First-principles data

Crystal & Space group & Theory & Result \\
\hline
LaSe$_2$F & #6 & r²SCAN+rVV10 & elastic constant (C46) -0.6 GPa \\
RhY$_7$Br$_{12}$ & #148 & r²SCAN+rVV10 & electron mass (in the ab plane) 5.0 m_e; electron mass (along c) 2.1 m_e \\